Calculated properties

sapphire (aluminium oxide), substitutional Zn on the Al site complexed with substitutional C on the O site (ZnAl–CO), energetically preferred configuration in each charge state by DD-r²SCAN (remark: not checked against measurements) → relaxation volume (charge -1, Fermi level at the valence band top) 10.6 Å³, relaxation volume (charge -1, Fermi level at the conduction band bottom) 2.5 Å³
4H-carborundum, C interstitial complexed with a Si-on-C antisite (C_i–Si_C), energetically preferred configuration in each charge state by DD-r²SCAN (remark: not checked against measurements) → relaxation volume (charge 0) 23.5 Å³, slope of the formation energy with tensile biaxial strain in the (001) plane (charge 0) -860 meV/%, slope of the formation energy with tensile strain under uniaxial stress along [100] (charge 0, minimum over orientations) -422 meV/%, slope of the formation energy with tensile strain under uniaxial stress along [100] (charge 0, maximum over orientations) -192 meV/%
wurtzite aluminium nitride (space group No. 186), substitutional vanadium on the Al site, energetically preferred configuration in each charge state by hybrid DFT (HSE06) (remark: not checked against measurements) → relaxation volume (charge +2, Fermi level at the valence band top) 1.1 Å³, relaxation volume (charge +2, Fermi level at the conduction band bottom) 15.1 Å³, slope of the formation energy with tensile biaxial strain in the (001) plane (charge +2, Fermi level at the valence band top) 156 meV/%, slope of the formation energy with tensile strain under uniaxial stress along [100] (charge +2, Fermi level at the valence band top) 55 meV/%
monoclinic gallia, substitutional S on the O site complexed with substitutional Li on the Ga site (SO–LiGa), energetically preferred configuration in each charge state by hybrid DFT (HSE06) (remark: not checked against measurements) → relaxation volume (charge 0) 8.1 Å³, slope of the formation energy with tensile biaxial strain in the (001) plane (charge 0) -89 meV/%, slope of the formation energy with tensile strain under uniaxial stress along [100] (charge 0) -55 meV/%
alpha-quartz silicon dioxide, substitutional Hf on the Si site complexed with substitutional Hf on the Si site (HfSi–HfSi), energetically preferred configuration in each charge state by DD-r²SCAN (remark: the pair may not be bound; not checked against measurements) → relaxation volume (charge 0) 41.7 Å³, slope of the formation energy with tensile biaxial strain in the (001) plane (charge 0) -184 meV/%, slope of the formation energy with tensile strain under uniaxial stress along [100] (charge 0, minimum over orientations) -120 meV/%, slope of the formation energy with tensile strain under uniaxial stress along [100] (charge 0, maximum over orientations) -46 meV/%
Nb (space group Im-3m), Be on Nb's site by RPBE (remark: the same calculation in PBEsol missed its lab check) → relaxation volume -7.5 Å³, slope of the formation energy with tensile biaxial strain in the (110) plane 40 meV/%, slope of the formation energy with tensile strain under uniaxial stress along [100] 23 meV/%
theta-TaN (space group P-6m2), Mo on Ta's site next to a vacancy of Ta, in the lowest form on its migration path by DFT-PBEsol (remark: a rival form or path lies close; not checked against measurements) → relaxation volume -5.5 Å³
monoclinic zirconium oxide, O vacancy defect complexed with substitutional Ca on the Zr site (VO–CaZr), energetically preferred configuration in each charge state by DFT (r2SCAN) (remark: not checked against measurements) → relaxation volume (charge 0) 5.2 Å³, slope of the formation energy with tensile biaxial strain in the (001) plane (charge 0) -77 meV/%, slope of the formation energy with tensile strain under uniaxial stress along [100] (charge 0) -36 meV/%
zinc-blende GaAs (space group F-43m), O on As's site next to Zn on Ga's site, in its lowest form at each charge by hybrid DFT (HSE06) → relaxation volume (charge 0) -16.5 Å³, slope of the formation energy with tensile biaxial strain in the (001) plane (charge 0) 85 meV/%, slope of the formation energy with tensile strain under uniaxial stress along [110] (charge 0, minimum over orientations) 11 meV/%, slope of the formation energy with tensile strain under uniaxial stress along [110] (charge 0, maximum over orientations) 72 meV/%
diamond cubic Si (space group Fd-3m), B on Si's site next to Pt on Si's site, in its lowest form at each charge by DFT (r2SCAN) → relaxation volume (charge +1, Fermi level at the valence band top) -19.0 Å³, relaxation volume (charge +1, Fermi level at the conduction band bottom) -21.8 Å³, slope of the formation energy with tensile biaxial strain in the (001) plane (charge +1, Fermi level at the valence band top) 145 meV/%, slope of the formation energy with tensile strain under uniaxial stress along [110] (charge +1, Fermi level at the valence band top, minimum over orientations) 67 meV/%, slope of the formation energy with tensile strain under uniaxial stress along [110] (charge +1, Fermi level at the valence band top, maximum over orientations) 69 meV/%
cubic dicopper oxide (Cu2O) (space group No. 224), substitutional Na on the Cu site (NaCu), energetically preferred configuration in each charge state by hybrid DFT (HSE06) (remark: not checked against measurements) → relaxation volume (charge 0) 7.6 Å³, slope of the formation energy with tensile biaxial strain in the (001) plane (charge 0) -16 meV/%, slope of the formation energy with tensile strain under uniaxial stress along [110] (charge 0, minimum over orientations) -16 meV/%, slope of the formation energy with tensile strain under uniaxial stress along [110] (charge 0, maximum over orientations) 5 meV/%
ferroelectric orthorhombic hafnium dioxide, substitutional Y on the Hf site complexed with substitutional Sr on the Hf site (YHf–SrHf), energetically preferred configuration in each charge state by hybrid DFT (HSE06) (remark: not checked against measurements) → relaxation volume (charge -1, Fermi level at the valence band top) 20.4 Å³, relaxation volume (charge -1, Fermi level at the conduction band bottom) 19.0 Å³, slope of the formation energy with tensile biaxial strain in the (001) plane (charge -1, Fermi level at the valence band top) -326 meV/%, slope of the formation energy with tensile strain under uniaxial stress along [100] (charge -1, Fermi level at the valence band top) -108 meV/%
cubic magnesia (MgO) (space group No. 225), H in an interstitial position complexed with substitutional Ga on the Mg site (H_i–Ga_Mg), energetically preferred configuration in each charge state by DD-r²SCAN (remark: not checked against measurements) → relaxation volume (charge 0) 11.2 Å³, slope of the formation energy with tensile biaxial strain in the (001) plane (charge 0) -177 meV/%, slope of the formation energy with tensile strain under uniaxial stress along [110] (charge 0, minimum over orientations) -111 meV/%, slope of the formation energy with tensile strain under uniaxial stress along [110] (charge 0, maximum over orientations) -54 meV/%
cubic indium(III) phosphide (space group No. 216), P vacancy defect complexed with substitutional Mg on the In site (VP–MgIn), energetically preferred configuration in each charge state by hybrid DFT (HSE06) → relaxation volume (charge 0) -12.1 Å³, slope of the formation energy with tensile biaxial strain in the (001) plane (charge 0, minimum over orientations) 30 meV/%, slope of the formation energy with tensile biaxial strain in the (001) plane (charge 0, maximum over orientations) 87 meV/%, slope of the formation energy with tensile strain under uniaxial stress along [110] (charge 0, minimum over orientations) 6 meV/%, slope of the formation energy with tensile strain under uniaxial stress along [110] (charge 0, maximum over orientations) 80 meV/%
cubic zirconium mononitride (ZrN) (space group No. 225), B bound to the Zr vacancy, B at a site neighboring 3 N by DFT (r2SCAN) (remark: rough, from a coarse k-mesh) → relaxation volume -3.3 Å³
Si2N2O (space group Cmc21), vacancy of O next to a vacancy of Si, in its lowest form at each charge by DFT (r2SCAN) (remark: not checked against measurements) → relaxation volume (charge -1, Fermi level at the valence band top) 6.7 Å³, relaxation volume (charge -1, Fermi level at the conduction band bottom) -3.9 Å³
α-quartz germanium oxide, H in an interstitial position complexed with substitutional N on the O site (H_i–N_O), energetically preferred configuration in each charge state by hybrid DFT (HSE06) (remark: not checked against measurements) → relaxation volume (charge 0) 4.5 Å³, slope of the formation energy with tensile biaxial strain in the (001) plane (charge 0) -16 meV/%, slope of the formation energy with tensile strain under uniaxial stress along [100] (charge 0, minimum over orientations) -23 meV/%, slope of the formation energy with tensile strain under uniaxial stress along [100] (charge 0, maximum over orientations) 3 meV/%
rhombohedral perovskite lanthanum aluminum oxide, substitutional N on the O site complexed with substitutional F on the O site (NO–FO), energetically preferred configuration in each charge state by DD-r²SCAN (remark: rough, as the host's stress is far from linear; not checked against measurements) → relaxation volume (charge +1, Fermi level at the valence band top) 3.4 Å³, relaxation volume (charge +1, Fermi level at the conduction band bottom) 2.0 Å³
ordered Hf0.5Zr0.5O2 (space group No. 7), substitutional W on the Hf site complexed with substitutional La on the Hf site (WHf–LaHf), ordered alloy, lowest-energy configuration for each charge state by hybrid DFT (HSE06) (remark: not checked against measurements) → relaxation volume (charge +1, Fermi level at the valence band top) 9.9 Å³, relaxation volume (charge +1, Fermi level at the conduction band bottom) 11.6 Å³, slope of the formation energy with tensile biaxial strain in the (001) plane (charge +1, Fermi level at the valence band top) -200 meV/%, slope of the formation energy with tensile strain under uniaxial stress along [100] (charge +1, Fermi level at the valence band top) -90 meV/%
cubic vanadium monocarbide (VC) (space group No. 225), O bound to the V vacancy, O with 5 V in its coordination shell, host C pushed out of the lattice sites by DFT (r2SCAN) (remark: run without spin, though r2SCAN would give the crystal moments; rough, from a coarse k-mesh) → relaxation volume -0.3 Å³
trigonal Ni-Al compound Ni2Al3 (space group No. 164), I bound to the Al vacancy, lowest-energy Al site, I coordinated by 5 Ni and 6 Al by DFT (r2SCAN) (remark: rough, from a coarse k-mesh) → relaxation volume 10.2 Å³
V2AlC (space group P63/mmc), B migration by the interstitial mechanism, at the highest saddle for diffusion within the (001) plane, B next to 4 Al and 2 V by DFT (r2SCAN) (remark: rough, from a coarse k-mesh) → relaxation volume 5.2 Å³
tetragonal tungsten silicide (WSi2) (space group No. 139), C bound to the Si vacancy, C with 1 Si and 4 W neighbors by DFT (r2SCAN) (remark: rough, from a coarse k-mesh) → relaxation volume -3.5 Å³
diamond (carbon), C interstitial complexed with Al on a lattice site (C_i–Al_C), energetically preferred configuration in each charge state by hybrid DFT (HSE06) → relaxation volume (charge -2, Fermi level at the valence band top) 20.4 Å³, relaxation volume (charge -2, Fermi level at the conduction band bottom) 18.7 Å³, slope of the formation energy with tensile biaxial strain in the (001) plane (charge -2, Fermi level at the valence band top, minimum over orientations) -1279 meV/%, slope of the formation energy with tensile biaxial strain in the (001) plane (charge -2, Fermi level at the valence band top, maximum over orientations) -610 meV/%, slope of the formation energy with tensile strain under uniaxial stress along [110] (charge -2, Fermi level at the valence band top, minimum over orientations) -707 meV/%, slope of the formation energy with tensile strain under uniaxial stress along [110] (charge -2, Fermi level at the valence band top, maximum over orientations) -250 meV/%